First-principles data

At the r2SCAN meta-GGA level, the neutral hafnium vacancy (site 2 of 2) in Hf₂ZrSiC₄ (P3m1, #156) (vs. pure elements, 32 atoms/cell) shows an energy of formation of 8.92 eV.

At the HSE06 hybrid DFT level, the neutral sulfur vacancy (next to 6 Sr) in barium strontium sulfide BaSr₃S₄ (P4/mmm, #123) (vs. pure elements, 32 atoms/cell) (remark: doubtful: it includes the strain energy of another functional's geometry) shows an energy of formation of 5.00 eV.

According to r²SCAN+rVV10, a neutral sulfur-on-tellurium antisite defect (site 2 of 3) in Ga₈Te₃Se₄S (Pm, #6) (vs. pure elements, 32 atoms/cell) has an energy of formation of -0.77 eV.

According to HSE06 hybrid DFT, a neutral Y-on-Sc antisite in Y3ScO6 (Cmc21) (40-atom cell, from the pure elements) has an energy of formation of 0.52 eV.

According to MACE-MPA-0+D3(BJ) (machine-learned potential), the neutral bismuth vacancy (site 1 of 2) in Bi₂Sb₄SeTe₈ (P3m1, #156) (vs. pure elements, 45 atoms/cell) has an energy of formation of 1.70 eV.

According to HSE06 hybrid DFT, a neutral Mn vacancy in LaMnGe (P4/nmm) (24-atom cell, from the pure elements) (remark: doubtful: it includes the strain energy of another functional's geometry) has an energy of formation of 1.18 eV.

At the MACE-MPA-0 (machine-learned potential) level, a neutral selenium-on-lead antisite defect in cesium strontium lead selenide Cs₂SrPb₂Se₄ (C2/m, #12) (vs. pure elements, 27 atoms/cell) shows an energy of formation of 1.25 eV.

According to r2SCAN meta-GGA, a neutral magnesium-on-niobium antisite defect (site 1 of 2) in magnesium zirconium niobium oxide MgZrNb₂O₈ (C2, #5) (vs. pure elements, 24 atoms/cell) has an energy of formation of 8.07 eV.

At the r²SCAN+D3(BJ) level, neutral helium in an interstitial position in tellurium(IV) bromide (C2/c, #15) (30-site supercell, μ_Te at the Te-rich limit) shows an energy of formation of 0.25 eV.

At the DFT (PBEsol) level, the neutral yttrium vacancy in magnesium yttrium copper germanide Mg₃Y₃CuGe₂ (P6̄2m, #189) (vs. pure elements, 27 atoms/cell) shows an energy of formation of 3.08 eV.

According to HSE06 hybrid DFT, neutral oxygen in an interstitial position in lithium barium indium chloride LiBaInCl₆ (P312, #149) (vs. pure elements, 27 atoms/cell) has an energy of formation of 0.92 eV.

According to HSE06 hybrid DFT, the neutral rhodium vacancy (site 1 of 3) in La₂Rh₄CuSn₃ intermetallic (P4̄m2, #115) (vs. pure elements, 30 atoms/cell) (remark: doubtful: it includes the strain energy of another functional's geometry) has an energy of formation of 1.63 eV.

According to DFT (PBEsol), a neutral N interstitial in HfTi7N8 (Cmmm) (32-atom cell, from the pure elements) has an energy of formation of 3.67 eV.

At the HSE06 hybrid DFT level, a neutral Au vacancy in Sr2AuZn3 (Fmmm) (36-atom cell, from the pure elements) (remark: doubtful: it includes the strain energy of another functional's geometry) shows an energy of formation of 1.70 eV.

At the SOGGA level, the neutral nitrogen vacancy (next to 2 Al and 2 Ga) in Ga₄Al₂N₃P₃ (P2, #3) (vs. pure elements, 24 atoms/cell) shows an energy of formation of 2.41 eV.

According to AM05, the neutral oxygen vacancy (site 1 of 3) in LaTeO₄F (C2/m, #12) (vs. pure elements, 28 atoms/cell) (remark: doubtful: it includes the strain energy of another functional's geometry) has an energy of formation of 0.29 eV.

According to r²SCAN+rVV10, the neutral oxygen vacancy in silver manganese oxide AgMnO₂ (C2/m, #12) (vs. pure elements, 36 atoms/cell) (remark: not the ground state) has an energy of formation of 3.70 eV.

At the DFT (PBEsol) level, a neutral sodium-on-palladium antisite defect in sodium lutetium palladium oxide NaLuPd₆O₈ (Pm3̄, #200) (vs. pure elements, 32 atoms/cell) shows an energy of formation of -1.24 eV.

According to r²SCAN+SOC, the neutral palladium vacancy (site 2 of 4) in Mg₂TaPd₉ intermetallic (P4/mmm, #123) (vs. pure elements, 24 atoms/cell) (remark: doubtful: it includes the strain energy of another functional's geometry) has an energy of formation of 1.30 eV.

According to r²SCAN+SOC, a neutral C vacancy (site 2 of 3) in Ge7Si2C3 (Cm) (36-atom cell, from the pure elements) (remark: doubtful: it includes the strain energy of another functional's geometry) has an energy of formation of 1.03 eV.

At the PET-OMat-S (machine-learned potential) level, a neutral Sn vacancy (4-fold site) in BaSn4Sb2 (R-3m) (28-atom cell, from the pure elements) shows an energy of formation of 0.30 eV.

At the OFR2 level, a neutral zirconium-on-silver antisite defect in Zr₄Ag intermetallic (I4/mmm, #139) (25-site supercell, μ_Zr at the Zr-rich limit) (remark: doubtful: it includes the strain energy of another functional's geometry) shows an energy of formation of 1.06 eV.

At the DFT (PBEsol) level, the neutral sulfur vacancy (site 2 of 2) in SrCu₂GeS₄ (P3₂21, #154) (vs. pure elements, 24 atoms/cell) shows an energy of formation of 2.07 eV.

According to HSE06 hybrid DFT, a neutral Ga vacancy in Zr4AuGa (P4/mcc) (24-atom cell, from the pure elements) (remark: doubtful: it includes the strain energy of another functional's geometry) has an energy of formation of 2.84 eV.